Simulation summary

Compound & Space group & Case & Theory & Remark & Result \\
\hline
cubic In$_2$O$_3$ & - & Li interstitial, defects of charge +1, ignoring scattering from mobile carriers & r²SCAN + T-matrix and Boltzmann transport & this method missed its lab check on dopants that give free carriers; the defect's scattering is probably a little low & lattice heat conductivity for 1 × 10¹⁷ defects per cubic centimetre at 300 K 13.4 W m-1 K-1; lattice thermal conductivity κ$_L$ (300 K, 1e18 defects/cm³) 13.4 W m-1 K-1; 300 K lattice thermal conductivity at a defect density of 1E19 cm-3 13.3 W m-1 K-1; lattice thermal conductivity κ$_L$ (300 K, 1e20 defects/cm³) 12.6 W m-1 K-1; κ$_L$ at 300 K with 1 × 10²¹ defects/cm³ 9.63 W m-1 K-1 \\
4H-SiC & - & Nb at the C position, polytype 4H, C k-site, q = +2, 1 unpaired e⁻, Nb relaxed off-site, carrier scattering excluded, N$_{def}$ = 1E20/cm³, directional avg. & PBEsol (partly with r²SCAN force constants) + T-matrix and Boltzmann transport & the same calculation in r2SCAN missed its lab check on dopants that give free carriers; the defect's scattering is probably a little low; leaves out scattering by the defect's spin or reorientation; from a small supercell, whose images affect the defect strongly & LTC at 300 K with a 20 nm boundary MFP 19.5 W m-1 K-1; LTC at 300 K with a 100 nm boundary MFP 34.2 W m-1 K-1; LTC at 300 K with a 1000 nm boundary MFP 54.2 W m-1 K-1 \\
AlN & - & P at the N position, q = +1, spin 1/2, defects at 1×10²⁶ m⁻³, phonon-electron scattering omitted, mean over crystal directions & HSE06 (partly with r²SCAN force constants) + T-matrix and Boltzmann transport & the same calculation in r2SCAN missed its lab check on dopants that give free carriers; the defect's scattering is probably a little low; leaves out scattering by the defect's spin or reorientation & κ$_L$ (300 K, defect IFC perturbation only) 133 W m-1 K-1 \\
GaN & - & Mn at the Ga position, defect conc. 1E20/cm3, q = -1, 5 unpaired e⁻, directional avg., excl. free-carrier scattering & HSE06 (partly with r²SCAN force constants) + T-matrix and Boltzmann transport & the same calculation in r2SCAN missed its lab check on dopants that give free carriers; leaves out scattering by the defect's spin or reorientation & κ$_{lat}$ at 300 K with the defects modeled as pure mass disorder 220 W m-1 K-1 \\
alpha-Al$_2$O$_3$ & - & vanadium at the Al position, q = -1, S = 3/2, without phonon–carrier scattering, orientational average & HSE06 (partly with r²SCAN force constants) + T-matrix and Boltzmann transport & the same calculation in r2SCAN missed its lab check on dopants that give free carriers; the defect's scattering is probably a little low; leaves out scattering by the defect's spin or reorientation & lattice heat conductivity for 1 × 10¹⁷ defects per cubic centimetre at 300 K 37.3 W m-1 K-1; lattice thermal conductivity κ$_L$ (300 K, 1e18 defects/cm³) 37.3 W m-1 K-1; 300 K lattice thermal conductivity at a defect density of 1E19 cm-3 36.8 W m-1 K-1; lattice thermal conductivity κ$_L$ (300 K, 1e20 defects/cm³) 33.2 W m-1 K-1; κ$_L$ at 300 K with 1 × 10²¹ defects/cm³ 21.8 W m-1 K-1 \\
zinc blende BN & - & - & HSE06 (partly with r²SCAN force constants) + Boltzmann transport (3- and 4-phonon scattering) & only informally compared with measurements & isotopically pure lattice thermal conductivity at 300 K 2010 W m-1 K-1 \\
β-Ga$_2$O$_3$ & - & Co at the Ga position, octahedral Ga position, charge q = 0, defect density 1e20 cm⁻³, isotropic average & HSE06 (partly with r²SCAN force constants) + T-matrix and Boltzmann transport & the same calculation in r2SCAN missed its lab check & LTC at 300 K with a 20 nm boundary MFP 5.42 W m-1 K-1; LTC at 300 K with a 100 nm boundary MFP 8.69 W m-1 K-1; LTC at 300 K with a 1000 nm boundary MFP 13.0 W m-1 K-1 \\
ZnO & - & S at the O position, 1 × 10²⁰ neutral defects per cubic centimeter & r²SCAN + T-matrix and Boltzmann transport & this method missed its lab check & in-plane (⊥ c) lattice thermal conductivity at 300 K 37.9 W m-1 K-1; phonon thermal conductivity parallel to the c-axis at T = 300 K 42.2 W m-1 K-1 \\
beta-Si3N4 & P63/m & Sn on Si's site, charge -2, Sn relaxed off the site, like an interstitial beside a vacancy, no free-carrier scattering, 1e20 defects/cm³, averaged over directions & r²SCAN + T-matrix and Boltzmann transport & this method missed its lab check on dopants that give free carriers; this method makes the pure crystal's conductivity far too high & κ$_{lat}$ at 300 K with the defects modeled as pure mass disorder 85.9 W m-1 K-1 \\
cubic BAs & F-43m & Na interstitial, 1E20 defects/cc, defect charge +1, free-carrier scattering off & r²SCAN + T-matrix and Boltzmann transport & this method missed its lab check on dopants that give free carriers & phonon thermal conductivity at 300 K including only the defect's force-constant perturbation and not its mass 187 W m-1 K-1 \\
rhombohedral ZnInGaO$_4$ & R3m & Se at the O position, ordered structure, O site coordinated by 1 Ga and 3 Zn, neutral charge state, defect concentration 1×10²⁰ cm⁻³ & r²SCAN + T-matrix and Boltzmann transport & this method missed its lab check; the real, disordered material conducts heat much less well & in-plane (⊥ c) lattice thermal conductivity at 300 K 20.6 W m-1 K-1; phonon thermal conductivity parallel to the c-axis at T = 300 K 16.7 W m-1 K-1 \\
cubic C & Fd-3m & As on a lattice site, 1E20 defects/cc, defect charge +1, free-carrier scattering off & PBEsol (partly with r²SCAN force constants) + T-matrix and Boltzmann transport & the same calculation in r2SCAN missed its lab check on dopants that give free carriers; from a small supercell, whose images affect the defect strongly & κ$_{lat}$ at 300 K with the defects modeled as pure mass disorder 602 W m-1 K-1; κ$_L$ (300 K, defect IFC perturbation only) 1290 W m-1 K-1 \\
InAs & - & B at the As position, 1E20 defects/cc, defect charge -2, free-carrier scattering off & r²SCAN + T-matrix and Boltzmann transport & this method missed its lab check on dopants that give free carriers; the host's gap nearly or wholly closes in this functional & κ$_{lat}$ at 300 K with the defects modeled as pure mass disorder 21.4 W m-1 K-1 \\
wurtzite BeO & P6$_3$mc & Li interstitial, charge state +1, free-carrier scattering neglected, defect concentration 1 × 10²⁰ cm⁻³, directionally averaged & PBEsol (partly with r²SCAN force constants) + T-matrix and Boltzmann transport & the same calculation in r2SCAN missed its lab check on dopants that give free carriers; the defect's scattering is probably a little low & phonon thermal conductivity at 300 K including only the defect's force-constant perturbation and not its mass 266 W m-1 K-1 \\
AlSb & - & As at the Sb position, 1 × 10²⁰ neutral defects per cubic centimeter & r²SCAN + T-matrix and Boltzmann transport & this method missed its lab check & LTC at 300 K with a 20 nm boundary MFP 5.24 W m-1 K-1; LTC at 300 K with a 100 nm boundary MFP 12.2 W m-1 K-1; LTC at 300 K with a 1000 nm boundary MFP 24.8 W m-1 K-1 \\
zinc-blende GeSi & F-43m & Au on Si's site, ordered model, charge -1, no free-carrier scattering & HSE06 (partly with r²SCAN force constants) + T-matrix and Boltzmann transport & the same calculation in r2SCAN missed its lab check on dopants that give free carriers; rough, as its electronic state depends on the k-points; the real, disordered material conducts heat much less well; the force constants are rough & lattice heat conductivity for 1 × 10¹⁷ defects per cubic centimetre at 300 K 129 W m-1 K-1; lattice thermal conductivity κ$_L$ (300 K, 1e18 defects/cm³) 108 W m-1 K-1; 300 K lattice thermal conductivity at a defect density of 1E19 cm-3 68.0 W m-1 K-1; lattice thermal conductivity κ$_L$ (300 K, 1e20 defects/cm³) 27.5 W m-1 K-1 \\
monoclinic ZrO$_2$ & P2$_1$/c & In at the Zr position, charge state -1, free-carrier scattering neglected, defect concentration 1 × 10²⁰ cm⁻³, directionally averaged & r²SCAN + T-matrix and Boltzmann transport & this method missed its lab check on dopants that give free carriers; the defect's scattering is probably a little low; the host's anharmonic force constants fit less well than usual & LTC at 300 K with a 20 nm boundary MFP 4.95 W m-1 K-1; LTC at 300 K with a 100 nm boundary MFP 7.20 W m-1 K-1; LTC at 300 K with a 1000 nm boundary MFP 9.37 W m-1 K-1 \\
monoclinic HfO2 & P21/c & N on O's site, threefold O site, charge -1, no free-carrier scattering, 1e20 defects/cm³, averaged over directions & HSE06 (partly with r²SCAN force constants) + T-matrix and Boltzmann transport & the same calculation in r2SCAN missed its lab check on dopants that give free carriers; the host's anharmonic force constants fit less well than usual & κ$_{lat}$ at 300 K with the defects modeled as pure mass disorder 13.1 W m-1 K-1 \\
InP & - & Sn at the P position, 1E20 defects/cc, defect charge -1, free-carrier scattering off & r²SCAN + T-matrix and Boltzmann transport & this method missed its lab check on dopants that give free carriers; the defect's scattering is probably a little low & LTC at 300 K with a 20 nm boundary MFP 3.75 W m-1 K-1; LTC at 300 K with a 100 nm boundary MFP 8.15 W m-1 K-1; LTC at 300 K with a 1000 nm boundary MFP 15.6 W m-1 K-1 \\
GaAs & - & P at the As position, neutral charge state & PBEsol (partly with r²SCAN force constants) + T-matrix and Boltzmann transport & the same calculation in r2SCAN missed its lab check & lattice heat conductivity for 1 × 10¹⁷ defects per cubic centimetre at 300 K 35.9 W m-1 K-1; lattice thermal conductivity κ$_L$ (300 K, 1e18 defects/cm³) 35.9 W m-1 K-1; 300 K lattice thermal conductivity at a defect density of 1E19 cm-3 35.5 W m-1 K-1; lattice thermal conductivity κ$_L$ (300 K, 1e20 defects/cm³) 32.2 W m-1 K-1; κ$_L$ at 300 K with 1 × 10²¹ defects/cm³ 20.7 W m-1 K-1 \\
rutile SnO$_2$ & P4$_2$/mnm & Ga at the Sn position, charge state -1, free-carrier scattering neglected, directionally averaged & PBEsol (partly with r²SCAN force constants) + T-matrix and Boltzmann transport & the same calculation in r2SCAN missed its lab check on dopants that give free carriers; the defect's scattering is probably a little low & lattice heat conductivity for 1 × 10¹⁷ defects per cubic centimetre at 300 K 38.4 W m-1 K-1; lattice thermal conductivity κ$_L$ (300 K, 1e18 defects/cm³) 38.3 W m-1 K-1; 300 K lattice thermal conductivity at a defect density of 1E19 cm-3 38.0 W m-1 K-1; lattice thermal conductivity κ$_L$ (300 K, 1e20 defects/cm³) 35.2 W m-1 K-1; κ$_L$ at 300 K with 1 × 10²¹ defects/cm³ 23.3 W m-1 K-1 \\
diamond-cubic Ge & Fd-3m & interstitial P, charge +1, no free-carrier scattering & HSE06 (partly with r²SCAN force constants) + T-matrix and Boltzmann transport & the same calculation in r2SCAN missed its lab check on dopants that give free carriers; from a small supercell, whose images affect the defect strongly & lattice heat conductivity for 1 × 10¹⁷ defects per cubic centimetre at 300 K 66.0 W m-1 K-1; lattice thermal conductivity κ$_L$ (300 K, 1e18 defects/cm³) 62.4 W m-1 K-1; 300 K lattice thermal conductivity at a defect density of 1E19 cm-3 47.8 W m-1 K-1; lattice thermal conductivity κ$_L$ (300 K, 1e20 defects/cm³) 23.2 W m-1 K-1 \\
GaP & - & B at the Ga position, 1 × 10²⁰ neutral defects per cubic centimeter & PBEsol (partly with r²SCAN force constants) + T-matrix and Boltzmann transport & the same calculation in r2SCAN missed its lab check & LTC at 300 K with a 20 nm boundary MFP 6.40 W m-1 K-1; LTC at 300 K with a 100 nm boundary MFP 14.3 W m-1 K-1; LTC at 300 K with a 1000 nm boundary MFP 31.7 W m-1 K-1 \\
zinc blende BP & F-43m & C at the B position, uncharged, spin moment 1 μ$_B$ per defect, 1e20 defects per cm³ & r²SCAN + T-matrix and Boltzmann transport & this method missed its lab check; leaves out scattering by the defect's spin or reorientation; sensitive to a small gap between the defect's levels & κ$_{lat}$ at 300 K with the defects modeled as pure mass disorder 472 W m-1 K-1; κ$_L$ (300 K, defect IFC perturbation only) 407 W m-1 K-1 \\